DFT results

crystal  space group  case  theory  remark  result  lab value
Sc₅Si₂Te₂  Cmce  -  r2SCAN  -  calculated band gap 0.00 eV  -
Li₂Ni₂N  P4/mmm  -  r2SCAN  the magnetic order is undecided  largest atomic moment 0.47 μB; magnetisation 0.00 T; size of the spin polarisation at Fermi level 0.00 %; lead of parallel spins over the best other order -2 meV per magnetic atom  -
Zr₅CuIn₃  P6̄2m  no spin  r2SCAN  -  energy of formation -0.33 eV/atom  -
Zr₅Sb₃S  P6₃/mcm  -  PBEsol  -  density 7.75 g/cm³; energy above competing phases -24 meV/atom; states at Fermi level 0.51 per eV per atom  -
Nb₆GeSb  Pm3̄  -  r2SCAN  -  shear modulus 68 GPa; Young's modulus 182 GPa  -
Hf₂Ta₂C₃  C2/m  Sᵢ defect  r2SCAN  -  change of the cell's net moment with one S atom added 0.00 μB  -
Pr₂VSbO₈(100) surface  I4̄m2  -  the study of adsorption in HSE06+D4 (starting from r2SCAN's structures)  -  adsorption energy of OH by HSE06+D4 2.11 eV  -
BaMg₂Si₂O₇  Cmcm  -  r2SCAN+rVV10  -  energy of formation -3.17 eV/atom  -
ReAl₃₁Sb₈As₂₄  R3m  -  r2SCAN+rVV10  -  density 4.06 g/cm³; energy above competing phases 88 meV/atom; cohesive energy 3.86 eV/atom  -
InSbTe2  R3m  -  HSE06  -  calculated band gap 0.00 eV  -
LaIr2P  Cmcm  -  r2SCAN  -  shear modulus 79 GPa; Young's modulus 206 GPa  -
Mg₈Al₈O₇N₈Se  P1  -  HSE06  -  net moment 0.00 μB/atom  -
IrCuBe₂  Fm3̄m  -  r2SCAN  -  density 11.14 g/cm³; energy above competing phases 46 meV/atom; cohesive energy 5.07 eV/atom; states at Fermi level 0.28 per eV per atom  -
ordered CdSe₀.₂S₀.₈  Cmc2₁  -  derived from a search for surface states (r2SCAN)  -  share of the crystal's semilocal gap that the face keeps 100 %  -
ZnIn2SnSb4  I-42m  -  HSE06+D3  -  net moment 0.00 μB/atom  -
MgMnTe₂  P4̄m2  gap: HSE06, wavelength: 589, thickness: 500  r2SCAN+rVV10 with independent particles and HSE06's gap, at long wavelengths  -  long-wave refractive index by independent particles 2.37; long-wave birefringence by independent particles 0.028  -
CaHg₁₅Be₁₆Te₃₂  I4̄  -  HSEsol  -  net moment 0.00 μB/atom  -
BaCaGe(101) surface  Pnma  -  r2SCAN  -  ionization energy 2.33 eV  -
Ni₄AuAl₃(113) surface  P4/mmm  no spin  r2SCAN  -  surface energy 1.85 J/m2  -
alpha-MnMoO4  C2/m  -  r2SCAN+U+rVV10  -  energy of formation -2.02 eV/atom  formation enthalpy = -284.8 kcal/mol (298 K, solution calorimetry)
Hf₄RuCu(103) surface  P4/mmm  -  r2SCAN  -  work function 4.21 eV  -
ordered Sb₂Se₀.₇₅S₂.₂₅  P1̄  -  HSE06+D3  -  calculated least direct gap 1.63 eV; calculated band gap with spin-orbit coupling 1.53 eV; density 5.28 g/cm³; energy above competing phases 3 meV/atom  -
Fe₅Al₃B₂  P4/mbm  -  r2SCAN  -  shear modulus 56 GPa; Young's modulus 150 GPa  -
K₃NpO₄(O₂)  P2₁/c  -  r2SCAN  -  shear modulus 18 GPa; Young's modulus 47 GPa  -